Simulation summary

A Ga atom (bonded to 5 O; 2.91 Å from the defect) at an O vacancy holding two H (charge +2; as one H on metal and a hydroxyl; the missing O was bonded to 2 In and 1 Zn; nearest metals In at 2.0 Å, In at 2.3 Å, Zn at 2.7 Å, Ga at 3.4 Å and Ga at 3.6 Å) in amorphous InGaZnO4 was studied in r2SCAN (remark: not checked against measurements; a learned potential made the glass; the structure isn't a minimum in HSE06; without the cell's charged background, about 0.2 eV higher per unit of positive charge; with the core hole its sign may differ), where its initial-state contribution to the Ga 1s binding energy shift from the average over Ga atoms in the defect-free film equals 0.05 eV and its initial-state Ga 1s core-level binding energy shift relative to the same atom in the defect-free structure equals 0.12 eV.